Relaxed structures from a DFT study of interstitial O near the interface of amorphous HfO2 on amorphous InGa3Zn2O8

They can include metastable forms and reference structures, such as a clean host or a free molecule. Learned potentials proposed many of the starting structures, and made any amorphous part.

A periodic cell (Ga30Hf40In10O161Zn20, charge -2), relaxed in r2SCAN:
261
Lattice="11 0 0 0 11 0 0 0 25.96" pbc="T T T"
O 6.305 8.335 0.003
Ga 0.843 4.838 0.2
O 0.599 1.31 0.359
Ga 1.797 9.307 0.58
O 4.33 10.969 0.647
O 4.486 5.732 0.721
O 0.615 7.918 0.725
O 3.458 8.45 0.925
Zn 4.746 1.881 0.993
O 10.232 5.8 0.957
In 9.69 2.431 1.097
O 7.614 9.973 1.323
Zn 7.218 0.845 1.741
O 1.809 5.462 1.7
O 7.139 5.833 1.718
Zn 7.043 7.956 1.832
In 9.693 9.848 1.847
O 0.9 10.318 1.895
Ga 1.356 1.25 2.127
O 3.106 2.001 2.133
O 6.228 2.57 2.13
Ga 4.48 9.757 2.112
Zn 5.736 4.521 2.225
Ga 0.491 6.742 2.26
O 9.037 7.79 2.279
O 0.525 2.986 2.364
O 9.253 0.884 2.507
Ga 8.87 5.605 2.52
O 8.874 3.719 2.577
In 3.453 6.733 2.561
Zn 2.595 3.799 2.699
O 5.202 8.066 2.898
O 5.704 0.044 3.06
O 1.672 7.87 3.098
O 3.194 10.232 3.326
O 4.193 4.834 3.376
O 10.564 5.782 3.566
Zn 3.994 0.998 3.702
Zn 7.6 2.777 3.68
Ga 1.41 9.65 3.717
Ga 0.115 4.03 3.871
O 10.241 9.652 3.967
O 1.119 0.728 4.057
O 8.113 6.115 4.229
In 9.079 7.952 4.504
In 10.051 0.785 4.56
O 1.842 4.152 4.555
O 7.17 8.96 4.561
Ga 6.692 10.714 4.569
Ga 5.539 7.999 4.772
O 6.45 3.64 4.906
O 3.265 6.729 4.883
O 7.997 1.03 5.004
O 10.204 2.953 5.05
O 3.639 2.001 5.231
Ga 3.391 4.935 5.209
Ga 7.156 5.197 5.468
O 1.482 9.228 5.54
O 5.866 6.481 5.731
O 4.356 8.937 5.857
In 1.944 1.102 6.035
O 5.848 0.335 6.076
Zn 5.089 2.819 6.145
Ga 2.745 8.028 6.052
O 9.706 7.876 6.499
O 10.785 0.274 6.573
Ga 10.537 3.36 6.812
Zn 0.018 9.278 6.777
Ga 7.428 1.084 6.891
O 4.082 4.453 6.865
O 8.109 5.035 7.046
Ga 4.903 10.196 7.228
O 1.123 2.553 7.327
O 10.692 5.111 7.3
O 3.039 10.845 7.312
O 6.396 2.467 7.537
Zn 5.925 7.156 7.5
O 6.339 8.995 7.451
O 9.198 2.321 7.624
Ga 9.261 6.456 7.614
O 2.16 7.461 7.73
O 8.31 10.805 7.948
Ga 9.965 0.648 8.248
Zn 1.056 5.917 8.298
O 7.722 7.155 8.549
In 7.794 3.661 8.627
O 0.504 9.824 8.691
Ga 4.269 4.683 8.785
Ga 7.626 9.147 8.754
O 4.67 6.599 8.899
Ga 2.335 10.319 8.905
O 5.317 10.911 8.886
Zn 1.843 2.596 9.044
O 3.817 2.914 9.234
O 10.4 6.849 9.216
Zn 5.471 1.75 9.288
Ga 2.992 7.408 9.473
O 2.467 5.487 9.636
O 6.097 4.564 9.685
O 3.554 9.164 9.66
O 2.118 0.763 10.017
O 7.314 2.064 9.987
Ga 10.86 8.662 10.013
O 10.018 1 10.081
O 9.085 9.216 10.083
In 6.437 6.608 10.272
O 8.94 4.206 10.417
O 6.542 8.893 10.39
Ga 5.035 10.131 10.623
O 1.137 3.152 10.745
Ga 9.63 5.916 10.665
O 1.441 7.835 10.658
Ga 8.368 0.947 10.97
Zn 0.619 0.463 11.174
O 5.163 0.961 11.241
In 3.426 2.002 11.313
O 8.251 6.845 11.345
Zn 7.125 3.451 11.443
Ga 1.865 4.8 11.388
Ga 8.038 8.8 11.65
O 0.039 5.357 11.711
O 3.538 4.042 11.777
O 5.103 6.727 11.88
O 0.169 9.635 11.893
In 10.245 3.178 11.972
O 7.912 10.661 12.186
O 4.642 9.489 12.329
O 8.279 2.136 12.476
Ga 4.745 5.11 12.546
Ga 1.186 8.076 12.524
O 10.91 1.325 12.804
O 2.688 0.889 12.922
O 6.267 4.17 12.949
O 2.159 6.348 12.886
Zn 5.718 8.142 13.164
O 1.283 3.719 13.351
O 10.642 7.435 13.449
O 7.612 8.322 13.38
Zn 10.296 10.45 13.41
Zn 3.521 10.242 13.588
O 9.717 4.223 13.799
Hf 0.285 5.53 13.873
Hf 7.393 0.843 14.018
Hf 1.474 1.925 14.1
O 2.162 8.657 14.081
O 4.351 5.26 14.413
Zn 8.929 7.477 14.498
O 5.689 2.042 14.666
Hf 3.204 6.926 14.725
O 8.891 10.715 14.723
O 4.936 7.977 14.949
Hf 5.82 4.034 15.005
O 0.514 10.85 15.06
O 8.402 2.162 15.318
O 6.12 10.644 15.271
O 1.686 5.665 15.396
O 2.946 2.396 15.505
O 3.336 10.58 15.51
O 7.381 5.093 15.585
O 10.101 5.964 15.625
O 0.27 2.275 15.731
Hf 9.186 4.083 15.796
Hf 9.886 0.863 16.1
Hf 4.593 1.021 16.088
O 7.96 7.918 16.135
Hf 1.588 9.499 16.11
Hf 6.168 8.884 16.408
O 2.702 7.688 16.612
O 0.007 8.147 16.699
O 5.439 3.922 16.994
Hf 1.796 3.012 17.141
O 10.966 4.151 17.089
Hf 0.695 6.246 17.082
O 5.474 7.178 17.524
O 10.086 10.403 17.5
O 5.918 1.196 17.614
O 8.446 4.277 17.703
Hf 9.134 8.505 17.728
Hf 6.851 5.625 17.779
O 9.476 1.844 17.892
O 3.478 1.918 17.901
O 7.487 9.705 17.907
O 2.158 10.139 17.863
O 2.191 4.832 18.03
O 4.95 9.689 17.956
Hf 3.686 8.078 18.432
O 1.01 1.793 18.537
O 8.233 6.853 18.663
Hf 5.264 2.85 18.788
Hf 10.035 3.653 18.9
O 10.746 5.784 18.91
O 1.645 7.525 18.983
Hf 6.381 10.932 19.222
Hf 10.044 0.423 19.253
Hf 2.651 0.519 19.307
O 6.048 4.781 19.393
O 10.124 8.453 19.541
O 3.826 6.465 19.684
O 6.897 2.096 19.79
Hf 1.762 5.629 19.921
O 4.602 0.924 19.991
O 3.223 9.418 20.096
O 8.338 10.811 20.13
O 8.823 4.53 20.249
O 0.76 10.793 20.158
O 0.705 3.91 20.326
O 4.185 3.439 20.437
Hf 9.448 6.504 20.435
O 9.83 2.088 20.474
Hf 0.958 8.779 20.517
O 6.121 9.749 20.955
O 2.333 1.629 21.127
Hf 4.721 5.319 21.183
Hf 7.603 3.244 21.286
O 0.392 6.802 21.267
O 8.036 7.686 21.305
Hf 0.527 2.309 21.546
O 2.634 5.59 21.749
Hf 8.092 9.623 21.814
Hf 4.343 9.04 21.874
O 10.255 9.496 21.925
Hf 4.184 2.006 22.008
O 6.621 4.889 21.968
O 5.286 7.177 22.012
O 2.256 8.44 22.171
O 9.124 5.706 22.444
O 6.205 2.129 22.491
O 4.182 10.955 22.521
O 4.218 3.967 22.909
Hf 7.226 6.66 22.942
O 8.668 2.825 22.958
O 0.433 3.484 23.136
Hf 1.599 6.755 23.089
O 0.416 0.924 23.23
O 7.232 8.675 23.507
O 8.658 10.751 23.502
Hf 10.639 10.145 23.753
Hf 9.6 4.41 23.913
O 0.243 8.18 23.939
O 3.135 1.697 24.025
O 4.288 8.911 24.019
Hf 7.081 2.175 24.406
O 3.086 6.366 24.395
O 0.285 5.78 24.523
O 5.778 5.946 24.452
O 6.054 0.287 24.643
Hf 3.893 10.84 24.569
Hf 1.237 2.183 24.668
O 8.479 6.454 24.717
Hf 4.125 4.479 24.806
O 1.912 10.244 24.97
O 7.997 3.886 25.109
Hf 7.465 9.951 25.163
O 5.392 2.976 25.388
Hf 4.615 7.438 25.395
Hf 10.15 7.351 25.417
O 10.642 3.486 25.531
O 2.303 3.822 25.464
O 9.576 9.396 25.538
Zn 7.137 5.448 25.827
O 8.184 1.237 25.873

A periodic cell (Ga30Hf40In10O161Zn20, charge -2), relaxed in r2SCAN:
261
Lattice="11 0 0 0 11 0 0 0 25.96" pbc="T T T"
Ga 0.883 4.856 0.232
O 0.614 1.308 0.374
O 0.859 7.825 0.571
Ga 1.859 9.34 0.556
O 4.239 0.001 0.659
O 4.556 5.649 0.668
O 10.257 5.748 0.915
Zn 4.705 1.897 0.988
O 3.505 8.489 0.99
In 9.718 2.443 1.088
O 7.785 9.979 1.208
Zn 7.239 0.828 1.724
O 7.213 6.03 1.692
O 1.801 5.517 1.77
Zn 7.106 8.136 1.798
In 9.795 9.959 1.879
O 1.011 10.34 1.91
Zn 5.608 4.652 2.05
Ga 1.39 1.292 2.145
O 6.158 2.688 2.095
O 9.608 7.827 2.129
O 3.119 2.042 2.177
Ga 0.432 6.866 2.206
Ga 4.455 9.775 2.157
O 0.488 3.013 2.339
Ga 8.891 5.646 2.442
O 8.89 3.788 2.535
O 9.208 0.95 2.572
Zn 2.575 3.846 2.707
O 5.791 0.011 2.918
In 3.359 6.811 2.873
O 5.165 8.009 2.925
O 1.598 7.943 3.165
O 4.181 4.885 3.413
Zn 7.476 2.985 3.505
O 3.293 10.269 3.514
O 10.483 5.842 3.581
O 7.607 8.857 3.68
Zn 4.142 1.065 3.8
Ga 0.017 4.046 3.835
Ga 1.45 9.739 3.814
O 10.395 9.736 4.008
O 1.112 0.812 4.073
O 7.973 6.262 4.252
In 9.42 7.88 4.38
Ga 6.71 10.435 4.444
O 1.719 4.142 4.529
Ga 6.252 7.717 4.454
In 9.999 0.825 4.638
O 3.584 2.386 5.08
O 10.097 2.994 5.055
O 6.668 3.557 5.058
O 3.026 6.582 5.057
O 7.994 0.575 5.192
Ga 3.331 4.753 5.245
O 5.473 0.577 5.645
Ga 7.155 5.203 5.576
O 5.768 6.402 5.636
O 6.072 9.153 5.644
O 1.535 9.257 5.638
In 1.943 1.429 5.972
Zn 5.179 2.749 6.102
Ga 2.531 7.849 6.23
O 9.663 7.992 6.444
O 10.894 0.465 6.633
Ga 4.691 10.219 6.7
Ga 10.5 3.501 6.788
Zn 10.97 9.418 6.76
Ga 7.118 0.67 6.873
O 4.176 4.402 6.866
O 4.002 8.578 7.038
O 1.2 2.911 7.248
O 10.529 5.28 7.153
O 3.073 0.166 7.297
O 7.929 5.19 7.255
Zn 5.49 7.376 7.264
O 6.426 2.263 7.541
Ga 9.098 6.638 7.577
O 9.364 2.508 7.838
O 1.748 7.393 7.842
O 8.456 10.749 7.889
O 5.977 10.551 8.093
O 7.318 7.627 8.198
Ga 9.958 0.77 8.271
Zn 0.818 5.793 8.397
In 7.724 3.557 8.65
Ga 4.26 4.625 8.742
O 0.43 9.86 8.692
Ga 7.459 9.405 8.79
Ga 2.279 10.385 8.775
O 4.483 6.579 8.877
Zn 1.759 2.682 9.005
Zn 5.437 1.478 9.071
O 3.791 2.849 9.172
O 10.111 6.873 9.221
Ga 2.791 7.378 9.404
O 6.053 4.59 9.585
O 2.301 5.429 9.638
O 3.38 9.182 9.685
O 1.957 0.8 9.909
Ga 10.732 8.692 9.989
O 7.133 2.007 10.089
In 6.296 6.664 10.055
O 8.946 9.284 10.149
O 9.912 1.012 10.154
O 6.371 8.932 10.373
O 8.833 4.15 10.496
O 4.81 0.614 10.649
O 1.273 7.79 10.626
Ga 9.492 5.878 10.708
O 1.114 3.126 10.769
Ga 4.764 9.815 10.786
Ga 8.264 0.903 11.021
Zn 0.546 0.451 11.146
In 3.353 1.985 11.149
O 8.055 6.855 11.176
Ga 1.831 4.796 11.413
Zn 7.168 3.459 11.506
O 3.54 4.013 11.703
O 10.941 5.324 11.697
Ga 7.902 8.795 11.654
O 5.117 6.708 11.824
O 0.127 9.644 11.882
In 10.235 3.112 11.97
O 7.641 10.661 12.222
O 8.313 2.08 12.519
Ga 4.748 5.086 12.473
Ga 1.125 8.062 12.494
O 4.554 9.365 12.509
O 2.099 6.351 12.829
O 2.87 0.97 12.912
O 0.035 1.32 12.86
O 6.215 4.108 12.969
Zn 5.715 7.987 13.232
O 1.334 3.783 13.327
O 10.579 7.427 13.412
O 7.599 8.251 13.37
Zn 10.385 10.434 13.464
Zn 3.435 10.24 13.683
O 9.734 4.158 13.806
Hf 0.233 5.53 13.854
Hf 7.425 0.804 14.079
Hf 1.631 2.02 14.066
O 2.109 8.636 14.077
O 4.291 5.27 14.329
Zn 8.941 7.516 14.535
O 5.753 2.017 14.705
Hf 3.163 6.927 14.701
O 8.921 10.672 14.733
Hf 5.681 4.008 15.028
O 4.916 7.931 14.997
O 0.481 10.699 15.089
O 8.507 2.127 15.341
O 6.116 10.61 15.292
O 1.649 5.676 15.354
O 3.11 2.514 15.487
O 7.284 5.051 15.569
O 10.055 5.953 15.604
O 3.273 10.624 15.562
O 0.508 2.111 15.758
Hf 9.095 4.101 15.777
Hf 9.969 0.834 16.102
Hf 4.627 0.993 16.125
O 7.953 7.9 16.151
Hf 1.565 9.438 16.175
Hf 6.159 8.86 16.441
O 2.702 7.657 16.612
O 10.988 8.093 16.723
O 5.399 3.921 17.028
O 10.948 4.083 17.014
Hf 1.852 2.976 17.149
Hf 0.67 6.183 17.068
O 10.095 10.377 17.518
O 5.966 1.198 17.629
O 5.475 7.176 17.566
O 8.428 4.258 17.698
Hf 6.833 5.611 17.797
Hf 9.13 8.484 17.755
O 9.539 1.821 17.887
O 3.504 1.853 17.888
O 4.933 9.706 17.935
O 7.478 9.674 17.93
O 2.154 10.072 17.919
O 2.169 4.819 18
Hf 3.677 8.072 18.45
O 1.057 1.774 18.568
O 8.232 6.827 18.669
Hf 5.286 2.831 18.816
Hf 10.053 3.634 18.88
O 10.742 5.747 18.884
O 1.652 7.509 18.997
Hf 6.409 10.928 19.242
Hf 10.085 0.417 19.266
Hf 2.677 0.49 19.332
O 6.057 4.767 19.409
O 10.135 8.419 19.547
O 3.822 6.429 19.67
O 6.923 2.091 19.817
Hf 1.78 5.62 19.923
O 4.63 0.923 19.999
O 3.266 9.402 20.114
O 8.368 10.805 20.118
O 8.839 4.505 20.231
O 0.79 10.773 20.173
O 0.723 3.899 20.305
O 4.179 3.429 20.431
Hf 9.463 6.475 20.438
O 9.852 2.081 20.481
Hf 0.967 8.759 20.531
O 6.15 9.746 20.954
O 2.358 1.608 21.14
Hf 4.738 5.307 21.187
Hf 7.644 3.238 21.314
O 0.41 6.77 21.259
O 8.065 7.676 21.296
Hf 0.555 2.313 21.549
O 2.651 5.577 21.75
Hf 8.136 9.613 21.8
Hf 4.372 9.03 21.897
O 10.288 9.49 21.903
Hf 4.206 2.007 22.022
O 6.644 4.884 21.966
O 5.305 7.173 21.983
O 2.28 8.425 22.171
O 9.136 5.681 22.428
O 6.23 2.132 22.51
O 4.227 10.955 22.531
O 4.252 3.974 22.896
Hf 7.245 6.661 22.935
O 8.692 2.836 22.996
O 0.471 3.497 23.128
Hf 1.623 6.736 23.101
O 0.437 0.94 23.229
O 7.238 8.686 23.474
O 8.705 10.747 23.482
Hf 10.707 10.132 23.742
Hf 9.632 4.441 23.938
O 0.251 8.155 23.887
O 3.156 1.708 24.019
O 4.3 8.902 24.046
Hf 7.087 2.221 24.43
O 5.811 6.001 24.432
O 3.118 6.373 24.413
O 0.318 5.775 24.524
Hf 3.916 10.848 24.573
O 6.088 0.298 24.688
Hf 1.25 2.189 24.673
O 8.54 6.514 24.689
Hf 4.14 4.49 24.802
O 1.915 10.257 24.924
O 7.997 3.952 25.114
Hf 7.527 9.96 25.104
O 5.392 2.976 25.377
Hf 10.218 7.387 25.445
O 10.678 3.479 25.517
O 2.329 3.827 25.488
Hf 4.62 7.447 25.458
O 9.693 9.432 25.504
Zn 7.179 5.551 25.805
O 8.197 1.314 25.911
O 6.313 8.387 25.948

A periodic cell (Ga30Hf40In10O161Zn20), relaxed in r2SCAN:
261
Lattice="11 0 0 0 11 0 0 0 25.96" pbc="T T T"
O 6.279 8.379 0.003
Ga 0.856 4.844 0.192
O 0.62 1.329 0.375
Ga 1.803 9.348 0.548
O 4.5 5.74 0.737
O 4.268 10.987 0.658
O 0.545 8.027 0.802
O 3.443 8.456 0.922
Zn 4.748 1.89 0.973
O 10.253 5.822 0.954
In 9.722 2.44 1.087
O 7.664 9.971 1.316
Zn 7.254 0.861 1.694
O 1.815 5.503 1.687
O 7.164 5.861 1.689
Zn 7.071 7.967 1.782
In 9.76 9.824 1.817
O 1.014 10.355 1.928
Ga 1.389 1.289 2.122
O 6.204 2.619 2.113
Zn 5.693 4.578 2.085
Ga 4.485 9.774 2.097
O 3.143 2.026 2.176
Ga 0.49 6.772 2.269
O 9.037 7.795 2.306
O 0.575 3.032 2.374
O 9.322 0.862 2.463
Ga 8.878 5.602 2.505
In 3.455 6.768 2.476
O 8.879 3.717 2.555
Zn 2.621 3.841 2.696
O 5.22 8.076 2.871
O 5.744 0.068 2.988
O 1.688 7.849 3.169
O 4.218 4.902 3.381
O 3.315 10.171 3.47
Zn 7.525 2.85 3.611
O 10.565 5.797 3.566
Zn 4.033 1.015 3.705
Ga 1.477 9.661 3.724
Ga 0.154 4.069 3.876
O 10.288 9.646 3.979
O 1.157 0.753 4.054
O 8.113 6.086 4.227
In 10.069 0.8 4.493
In 9.065 7.943 4.479
Ga 6.742 10.672 4.46
O 1.885 4.249 4.569
O 7.124 8.91 4.643
Ga 5.5 7.891 4.716
O 8 1.023 4.912
O 3.454 6.885 4.896
O 10.246 2.959 5.024
O 6.514 3.589 5.023
Ga 3.439 5.045 5.176
O 3.67 1.955 5.286
Ga 7.213 5.18 5.506
O 1.589 9.331 5.592
O 5.906 6.438 5.744
O 5.885 0.244 5.984
In 1.886 1.206 6.012
Ga 2.733 8.043 6.107
Zn 5.033 2.928 6.169
O 4.542 8.74 6.287
O 9.776 7.838 6.436
O 10.783 0.302 6.539
Ga 7.442 1.17 6.744
Zn 10.983 9.312 6.69
Ga 10.459 3.401 6.786
O 4.053 4.557 6.878
O 8.201 4.974 7.061
Ga 4.735 10.407 7.113
O 10.753 5.138 7.238
O 1.028 2.573 7.343
O 3.017 0.007 7.393
Zn 5.388 7.206 7.383
O 6.308 2.383 7.55
Ga 9.34 6.436 7.542
O 9.116 2.338 7.565
O 2.132 7.435 7.742
O 7.112 8.177 7.709
O 8.297 10.86 7.793
Ga 9.937 0.687 8.191
Zn 1.065 5.861 8.329
O 7.696 7.072 8.496
In 7.707 3.629 8.642
O 0.425 9.792 8.648
O 5.72 10.558 8.652
Ga 4.211 4.644 8.831
Ga 7.404 9.61 8.883
Ga 2.214 10.313 8.904
Zn 1.782 2.611 9.032
O 4.589 6.645 8.974
Zn 5.463 1.576 9.202
O 3.779 2.842 9.165
O 10.346 6.841 9.213
Ga 2.903 7.409 9.512
O 6.028 4.586 9.612
O 3.516 9.194 9.581
O 2.444 5.459 9.661
O 1.981 0.744 9.995
O 9.945 1.006 10.032
O 7.217 2.049 10.042
Ga 10.739 8.664 9.985
O 8.951 9.299 10.058
In 6.378 6.601 10.257
O 8.884 4.183 10.409
O 6.452 8.84 10.429
O 1.393 7.87 10.626
Ga 9.602 5.88 10.674
Ga 4.898 9.934 10.689
O 1.161 3.13 10.768
O 4.913 0.758 10.884
Ga 8.338 0.953 11.001
Zn 0.503 0.42 11.147
In 3.321 1.981 11.246
O 8.216 6.857 11.261
Zn 7.204 3.472 11.503
Ga 1.87 4.778 11.46
O 3.575 4.009 11.716
O 0.003 5.312 11.703
Ga 7.993 8.803 11.66
O 5.098 6.695 11.896
O 0.053 9.585 11.851
In 10.273 3.151 12.013
O 7.743 10.677 12.177
O 4.558 9.383 12.393
O 8.337 2.122 12.486
Ga 1.144 8.047 12.508
Ga 4.749 5.069 12.551
O 10.954 1.286 12.804
O 2.131 6.319 12.84
O 2.772 0.902 12.938
O 6.273 4.146 12.966
Zn 5.724 8.079 13.211
O 1.297 3.709 13.332
O 10.61 7.403 13.423
O 7.619 8.287 13.375
Zn 10.351 10.409 13.459
Zn 3.479 10.21 13.642
O 9.721 4.192 13.816
Hf 0.261 5.516 13.884
Hf 7.402 0.808 14.069
Hf 1.526 1.914 14.107
O 2.119 8.626 14.061
O 4.323 5.24 14.396
Zn 8.925 7.456 14.527
O 5.707 2.026 14.681
Hf 3.189 6.922 14.719
O 8.913 10.686 14.727
Hf 5.784 4.018 15.033
O 4.924 7.951 14.972
O 0.538 10.826 15.045
O 8.43 2.139 15.33
O 6.124 10.621 15.263
O 1.673 5.662 15.38
O 2.988 2.41 15.5
O 3.316 10.564 15.538
O 7.359 5.074 15.59
O 10.082 5.952 15.621
O 0.333 2.238 15.74
Hf 9.159 4.077 15.815
Hf 9.918 0.857 16.104
Hf 4.593 1 16.105
O 7.952 7.897 16.148
Hf 1.565 9.474 16.15
Hf 6.166 8.87 16.43
O 2.698 7.681 16.603
O 10.995 8.121 16.697
O 5.42 3.932 17.011
Hf 1.813 3.002 17.147
O 10.962 4.135 17.075
Hf 0.692 6.222 17.088
O 5.476 7.182 17.544
O 10.121 10.39 17.492
O 5.934 1.202 17.607
O 8.441 4.272 17.718
Hf 9.136 8.5 17.736
Hf 6.853 5.629 17.794
O 9.499 1.838 17.881
O 3.487 1.891 17.892
O 4.945 9.704 17.942
O 7.495 9.708 17.898
O 2.145 10.109 17.89
O 2.189 4.829 18.02
Hf 3.684 8.079 18.436
O 1.028 1.787 18.546
O 8.237 6.852 18.674
Hf 5.27 2.846 18.793
Hf 10.047 3.65 18.906
O 10.749 5.774 18.91
O 1.65 7.517 18.982
Hf 10.059 0.419 19.25
Hf 6.397 10.939 19.218
Hf 2.663 0.51 19.314
O 6.066 4.774 19.408
O 10.132 8.449 19.541
O 3.832 6.462 19.678
O 6.908 2.096 19.788
Hf 1.774 5.625 19.924
O 4.617 0.933 19.989
O 3.24 9.42 20.093
O 8.351 10.811 20.121
O 0.766 10.795 20.174
O 0.72 3.904 20.324
O 8.844 4.532 20.264
O 4.181 3.445 20.427
Hf 9.457 6.508 20.442
O 9.847 2.085 20.459
Hf 0.965 8.778 20.513
O 6.128 9.75 20.935
O 2.349 1.615 21.127
Hf 4.735 5.324 21.175
Hf 7.606 3.253 21.278
O 0.402 6.798 21.268
O 8.045 7.691 21.311
Hf 0.542 2.295 21.534
O 2.65 5.593 21.749
Hf 8.093 9.633 21.808
Hf 4.358 9.045 21.865
O 10.258 9.482 21.929
Hf 4.199 2.01 21.993
O 6.632 4.9 21.975
O 5.287 7.181 22.013
O 2.27 8.443 22.158
O 6.217 2.135 22.494
O 9.133 5.723 22.467
O 4.21 10.963 22.518
O 8.692 2.814 22.933
O 4.231 3.97 22.896
Hf 7.229 6.677 22.94
O 0.463 3.481 23.127
Hf 1.616 6.763 23.079
O 0.418 0.933 23.229
O 7.189 8.706 23.488
O 8.658 10.761 23.494
Hf 10.65 10.151 23.742
Hf 9.642 4.385 23.87
O 3.154 1.714 24.017
O 0.296 8.197 23.958
O 4.269 8.921 24.017
Hf 7.093 2.198 24.396
O 3.089 6.36 24.407
O 0.3 5.788 24.519
O 5.777 5.959 24.458
Hf 3.909 10.859 24.554
O 6.057 0.308 24.684
Hf 1.256 2.18 24.663
O 8.462 6.572 24.729
Hf 4.129 4.48 24.78
O 1.909 10.283 24.947
O 8.014 3.928 25.052
Hf 7.479 9.954 25.146
O 5.409 2.999 25.388
Hf 10.173 7.355 25.401
Hf 4.621 7.451 25.362
O 10.659 3.494 25.523
O 2.319 3.821 25.475
O 9.59 9.415 25.517
Zn 7.181 5.48 25.797
O 8.199 1.282 25.878
